Calculated properties

hybrid DFT (HSE06) gives the ordered RbAuSe₀.₅Te₀.₅(010) surface [Amm2] (10.5 Å thick film) (remark: doubtful: the cells may differ in a second way, such as a distortion that only some of them made, so their differences needn't come from the stated change) a surface energy γ of 0.13 J/m².
hybrid DFT (HSE06) predicts that the ordered Rb₀.₅K₀.₅CdAs(112̄0) surface [P3̄m1] (6.8 Å thick film) has a theoretical bandgap of 0.98 eV.